Q: What does hybrid DFT (HSE06) give for the point defect V$_\text{Al}^{0}$ (site 2 of 2) in orthorhombic Al$_{4}$ZrTiO$_{10}$ (aluminum zirconium titanium oxide) (Amm2, orthorhombic) (simulation box of 48 atoms)?
A: The theoretical largest energy gap near the Fermi level is 2.264 eV, the theoretical E$_{gap}$ (HOMO-LUMO) is 2.264 eV, the net spin magnetic moment per cell is 3 Bohr magnetons and the highest spin moment of any atom is 0.750 Bohr magnetons.

Task: estimate the PET-MAD-S 1.6 (machine-learned potential) result for tetragonal PoGa$_{2}$Se$_{4}$ (I4/m, tetragonal).
Answer: heat of formation -0.53 eV atom⁻¹

Q: What does DFT (r2SCAN) give for a (001)-oriented surface of monoclinic WTaAs$_{3}$ (tungsten tantalum arsenide) (C2/m, monoclinic) (thickness t = 8.0 Å)?
A: The surface energy per unit area is 1.23 J/m2.

Task: estimate the PET-MAD-S 1.6 (machine-learned potential) result for monoclinic Pb$_{2}$Cd$_{2}$S$_{3}$Te (010) (Cm, monoclinic) (thickness t = 6.1 Å) (remark: doubtful: the cells may differ in a second way, such as a distortion that only some of them made, so their differences needn't come from the stated change).
Answer: surface energy per unit area 0.31 J/m2

Q: What does hybrid DFT (HSE06) give for a neutral C vacancy in Cs2LiCoC6N6 (Fm-3m) (32-atom cell)?
A: The theoretical largest energy gap near the Fermi level is 4.710 eV, the theoretical E$_{gap}$ (HOMO-LUMO) is 4.710 eV, the net spin magnetic moment per cell is 2 Bohr magnetons and the highest spin moment of any atom is 1.406 Bohr magnetons.

Q: What does hybrid DFT (HSE06) give for the point defect Cd$_\text{Zn}^{0}$ in orthorhombic Cd$_{3}$ZnS$_{2}$Se$_{2}$ (Cmm2, orthorhombic) (simulation box of 32 atoms)?
A: The theoretical largest energy gap near the Fermi level is 1.875 eV and the theoretical E$_{gap}$ (HOMO-LUMO) is 1.875 eV.

Q: What does DFT (r2SCAN) give for monoclinic AcLaTl$_{2}$Te$_{4}$ (actinium lanthanum thallium telluride) (P2/m, monoclinic)?
A: The harmonic mean of the directional hole effective masses is 0.293 m₀, the arithmetic mean of the Voigt and Reuss shear moduli is 16.44 GPa, the Hill Young's modulus E$_{H}$ is 41.54 GPa, the Poisson's ratio ν$_{H}$ in the Hill approximation is 0.263, the polycrystalline longitudinal sound velocity is 2.755 km/s and the isotropic aggregate V$_{S}$ is 1.562 km/s.

Task: estimate the DD-r2SCANH result for monoclinic BaFe$_{2}$F$_{8}$ (barium iron fluoride) (C2, monoclinic).
Answer: theoretical largest energy gap near the Fermi level 7.563 eV, theoretical E$_{gap}$ (HOMO-LUMO) 7.563 eV and highest spin moment of any atom 4.310 Bohr magnetons

Q: What does DFT (r2SCAN) give for rhombohedral intermetallic Mg$_{4}$YCu$_{2}$ (10$\bar{1}$1) (R$\bar{3}$m, rhombohedral) (thickness t = 8.1 Å)?
A: The electronic density of states near the Fermi level (within about 0.2 eV) is 0.548 states/eV per atom.

Task: estimate the DFT-PBEsol result for monoclinic TaTi$_{7}$N$_{4}$ (tantalum titanium nitride) (C2/m, monoclinic) (two widely spaced dopants).
Answer: electronic density of states near the Fermi level (within about 0.4 eV) 0.486 states/eV per atom

Q: What does r2SCAN+SOC give for As substituting for Au in δ-AuSn (P63/mmc) (1 in 16)?
A: The electronic density of states near the Fermi level (within about 0.4 eV) is 0.366 states/eV per atom.

Task: estimate the DFT (r2SCAN) result for orthorhombic In$_{4}$B$_{4}$P$_{2}$Sb$_{3}$As$_{3}$ (Fmm2, orthorhombic).
Answer: mean As–neighbor distance (2 nearest neighbors) 2.211 Å

Q: What does DFT-PBEsol give for the point defect Pt$_\text{Zn}^{0}$ in triclinic intermetallic Mg$_{5}$Pt$_{4}$Zn$_{4}$ (P$\bar{1}$, triclinic) (simulation box of 26 atoms)?
A: The electronic density of states near the Fermi level (within about 0.4 eV) is 0.286 states/eV per atom.

Q: What does DFT (r2SCAN) give for the point defect N$_\text{O}$ (next to 2 Al and 2 Ga) in orthorhombic CuGa$_{3}$Al$_{2}$O$_{8}$ (copper gallium aluminum oxide) (Imm2, orthorhombic) (1/16 substitution)?
A: The net spin magnetic moment per cell is 1 Bohr magnetons and the highest spin moment of any atom is 0.405 Bohr magnetons.

Q: What does DFT (r2SCAN) give for orthorhombic intermetallic Ti$_{2}$NbPt$_{3}$ (Imma, orthorhombic)?
A: The mean atomic volume is 15.6 Å³ per atom.

Q: What does hybrid DFT (HSE06) give for a (11$\bar{2}$0)-oriented surface of trigonal Li$_{2}$BaSrSb$_{2}$ (lithium barium strontium antimonide) (P$\bar{3}$m1, trigonal) (thickness t = 4.8 Å)?
A: The mean nearest-neighbour (NN) spacing is 2.893 Å, the z$_{max}$ − z$_{min}$ of the slab's atomic positions is 2.798 Å and the closest atom–atom distance is 2.729 Å.

Q: What does DFT-PBEsol give for orthorhombic La$_{4}$Cd$_{2}$Zn$_{2}$Sb$_{3}$PO$_{4}$ (Fmm2, orthorhombic)?
A: The theoretical band-gap energy is 0.39 eV.

Task: estimate the DFT-PBEsol result for the point defect Al$_\text{Zn}$ in hexagonal KZnSb (potassium zinc antimonide) (P$\bar{6}$m2, hexagonal) (1/8 substitution) (remark: doubtful: the moment doesn't fit the electron count, so bands are partly filled on this k-mesh).
Answer: net spin magnetic moment per cell 0.555 Bohr magnetons and highest spin moment of any atom 0.062 Bohr magnetons

Q: What does HISS give for a (11$\bar{2}$0)-oriented surface of hexagonal SrNiCuSi (strontium nickel copper silicide) (P$\bar{6}$m2, hexagonal) (thickness t = 8.1 Å)?
A: The theoretical band-gap energy is 0.00 eV.

Task: estimate the hybrid DFT (HSE06) result for the (11-20) surface of PdAuBi6 (R-3) (10.5 Å film) (remark: doubtful: it includes the strain energy of another functional's geometry).
Answer: surface energy per unit area 0.45 J/m2

Q: What does hybrid DFT (HSE06) give for rhombohedral intermetallic BaCu$_{2}$Al (10$\bar{1}$0) (R$\bar{3}$m, rhombohedral) (thickness t = 6.2 Å)?
A: The electronic density of states near the Fermi level (within about 0.2 eV) is 0.363 states/eV per atom.

Q: What does DFT (r2SCAN) give for monoclinic Zr$_{4}$Pt$_{4}$Si$_{3}$Ge (Pm, monoclinic)?
A: The mean Si–neighbor distance (9 nearest neighbors) is 2.672 Å and the mean Ge–neighbor distance (9 nearest neighbors) is 2.712 Å.

Q: What does PET-OMAD-S (machine-learned potential) give for the point defect Ge$_\text{Al}$ (site 2 of 3) in trigonal In$_{3}$Al$_{3}$P$_{5}$Sb (P3m1, trigonal) (1/12 substitution)?
A: The energy of substitution is 1.44 eV.

Task: estimate the r2SCAN+D3(BJ) result for orthorhombic In$_{2}$GaBP$_{4}$ (Pmm2, orthorhombic) (remark: doubtful: it includes the strain energy of another functional's geometry).
Answer: heat of formation -0.21 eV atom⁻¹

Q: What does BEEF-vdW give for the point defect Zr$_\text{Ti}$ in tetragonal Mg$_{2}$TiIr$_{5}$B$_{2}$ (magnesium titanium iridium boride) (P4/mbm, tetragonal) (1/4 substitution) (remark: doubtful)?
A: The electronic density of states near the Fermi level (within about 0.4 eV) is 0.231 states/eV per atom.

Q: What does DFT-PBEsol give for a neutral Zn vacancy (site 2 of 3) in Sc4AgZn5 (P4/mmm) (40-atom cell, from the pure elements)?
A: The E$_{form}$ is 1.43 eV.

Task: estimate the PET-OMAD-S (machine-learned potential) result for the point defect C$_\text{Si}^{0}$ (site 3 of 4) in orthorhombic ZrMoSi$_{4}$C$_{6}$ (Pmm2, orthorhombic) (48-atom supercell, elemental reference states).
Answer: E$_{form}$ 3.80 eV

Task: estimate the BEEF-vdW result for the point defect Sn$_\text{Pd}^{0}$ (12-fold site) in tetragonal Pd$_{5}$SnGe (palladium tin germanide) (P4/mmm, tetragonal) (28-atom supercell, elemental reference states) (remark: doubtful: it includes the strain energy of another functional's geometry).
Answer: E$_{form}$ 1.92 eV

Q: What does DFT (r2SCAN) give for the point defect V$_\text{S}^{0}$ (next to 1 Pt and 2 Sn) in a sheet of Sn$_{2}$PtS$_{6}$ (tin platinum sulfide) (simulation box of 27 atoms) (remark: doubtful)?
A: The electron affinity χ is 4.88 eV.

Task: estimate the EAM (force field) result for hexagonal intermetallic Ta$_{2}$PtAl$_{3}$ (P6$_{3}$/mmc, hexagonal) (remark: doubtful: it relaxed to a cell whose proportions differ from the given one's by over 8%).
Answer: C$_{44}$ 21.65 GPa, Poisson's ratio ν$_{H}$ in the Hill approximation 0.403, polycrystalline longitudinal sound velocity 4.041 km/s, isotropic aggregate V$_{S}$ 1.626 km/s and Debye temperature Θ$_{D}$ from the average sound velocity 213.9 K

Task: estimate the MS1 result for a neutral Hf vacancy (next to 6 Hf, 3 Nb and 3 Ti) in Hf2Ti3Nb3C4 (P3m1) (48-atom cell).
Answer: electronic density of states near the Fermi level (within about 0.4 eV) 0.608 states/eV per atom

Task: estimate the DFT-PBEsol result for orthorhombic intermetallic Sr$_{2}$Pd$_{2}$Ga (100) (Immm, orthorhombic) (thickness t = 6.5 Å).
Answer: surface energy per unit area 0.82 J/m2